Calculated properties

ωB97M-V/SMD//B3LYP-D4 run on first intermediate in the aqueous cleavage of the P-O bond of PO(OH)2-OPO(OH)2 (a cluster model of phosphosilicate glass) by HF, 3 further explicit waters, etchant at 1 mol/L, associative path; at this point: adduct finished: Wiberg bond index of the P–O bond to the leaving group = 0.42, IAO partial charge of the central P = 2.25 e, IAO atomic charge on the departing O atom = -0.99 e, P-F WBO (newly formed bond) = 0.51